Simulation summary

CoRhNiAg (Cmm2), on the lattice of RuRhNiAg; optPBE-vdW; near-Fermi-level density of states (DOS, window half-width ≈ 0.2 eV): 1.388 states/eV per atom; Fermi-surface average of v_F: 2.392 10⁵ m/s; degree of spin polarisation around E_F: -58.64 %; largest single-site spin moment (m_max): 1.828 μ_B
Ca2P2O7 (C2/m); HSE; computed energy band gap: 7.2 eV; vs experiment: Ca2P2O7 (phase not stated): optical gap 8.3 eV
Y2MnS4 (Cmc21), no spin; r²SCAN; near-Fermi-level density of states (DOS, window half-width ≈ 0.4 eV): 0.611 states/eV per atom
VRh3 (P63/mmc); r²SCAN; ρ: 11.09 g/cm3; average nearest-neighbor distance ⟨d_NN⟩: 2.644 Å; lattice parameter a: 5.387 Å; lattice constant c: 4.287 Å; average Rh-site bond length (12 nearest neighbors): 2.671 Å
WTi2O6 (C2); r²SCAN (remark: doubtful: it includes the strain energy of another functional's geometry); heat of formation: -2.6 eV/atom
Y2Mn3RuSi4 (P-4m2); GGA-PBEsol; polycrystalline transverse sound velocity: 3.688 km s⁻¹; Θ_D (elastic): 490.4 K
HfZr2NbO8 (I4/mmm); GGA-PBEsol (remark: doubtful: a missing or small moment may come from starting with too little spin, or none); optical reflectivity at a wavelength of 589 nm: 16.01 %; RI at 589 nm: 2.333; extinction coefficient k at 589 nm: 0.037; RI at 193 nm: 2.723; extinction coefficient k at 193 nm: 1.129
Ni5AuIn2 (I4/mmm); SevenNet-l3i5 (machine-learned potential); heat of formation: -0.1 eV/atom
AgNaVF6 (F-43m); HSE; largest single-site spin moment (m_max): 1.020 μ_B
NaCl-type UAs; r²SCAN; magnetization M: 1.4 μB per atom
Co6BSn2 (P-62m), on the lattice of Co6BGe2; MVS; computed energy band gap: 0.0 eV
Co2Ag3Al3 (P4/mmm); PBEsol+SOC; near-Fermi-level density of states (DOS, window half-width ≈ 0.2 eV): 0.483 states/eV per atom; largest single-site spin moment (m_max): 0.494 μ_B; largest orbital moment magnitude on any atom: 0.026 μ_B
Fe4IrAl5 (P4/mmm); MGGAC; near-Fermi-level density of states (DOS, window half-width ≈ 0.2 eV): 0.752 states/eV per atom; degree of spin polarisation around E_F: -59.88 %; largest single-site spin moment (m_max): 2.285 μ_B
Mg2RuCu (P4/mmm), +1% biaxial strain in the (110) plane; HSE; computed energy band gap: 0.0 eV
CoFe6Ni7 (P4/mmm); MEAM (force field); elastic tensor component C44: 84.57 GPa; polycrystalline Poisson's ratio ν (Hill average): 0.320; isotropic aggregate V_P: 5.814 km s⁻¹; polycrystalline transverse sound velocity: 2.989 km s⁻¹; Θ_D (elastic): 442.3 K
Pd2AgCu3 (I4/mmm), I4/mmm order with 67% unlike pairs; r²SCAN+SOC (remark: doubtful: it includes the strain energy of another functional's geometry); heat of formation: -0.1 eV/atom
C10H6O2 (P-1), at 0.5 GPa; r²SCAN+D3(BJ)-ATM; conduction-band effective mass: 2.12 m₀
In4BiTe3 (I4/mmm); r²SCAN+SOC (remark: doubtful: it includes the strain energy of another functional's geometry); heat of formation: -0.3 eV/atom
CuGe2SSe2 (P3m1); PET-MAD-S 1.6 (machine-learned potential) (remark: without LO-TO splitting); highest phonon wavenumber at q = 0 (without LO–TO splitting): 240 cm^-1
PbAs2O6 (P-31m); HSE; heat of formation: -1.3 eV/atom
Co5Cu7 (Cmmm); BEEF-vdW; near-Fermi-level density of states (DOS, window half-width ≈ 0.4 eV): 0.860 states/eV per atom; degree of spin polarisation around E_F: -62.22 %; largest single-site spin moment (m_max): 1.613 μ_B
Mn4Fe2InGa (Pmmm); r²SCAN; magnetization M: 2.1 μB per atom
Ti3C2N (Immm); LDA (VWN); near-Fermi-level density of states (DOS, window half-width ≈ 0.2 eV): 0.272 states/eV per atom
Co3Ni5Ge4 (P3m1); BEEF-vdW (remark: doubtful: it includes the strain energy of another functional's geometry); heat of formation: -0.2 eV/atom